Simulation summary

- Ti3Au5 (P4/mmm), (110) surface plane, d_slab = 9.6 Å: MACE-MPA-0 (machine-learned potential) surface energy σ 1.08 J/m²